{"formula": "polar orthorhombic HfO2", "sg": "Pca21", "case": "Pd interstitial (Pd_{i})", "xc": "r2SCAN with HSE06 band edges", "remark": "further charges may be stable", "zero phonon line (electron capture at charge +1) [eV]": 3.30, "relaxation energy (electron capture at charge +1) [eV]": 1.39, "mean phonon energy (electron capture at charge +1) [meV]": 55, "classical barrier to nonradiative capture (electron capture at charge +1) [eV]": 0.66, "emission peak if radiative (electron capture at charge +1) [eV]": 1.91, "emission width at 300 K (electron capture at charge +1) [eV]": 0.73}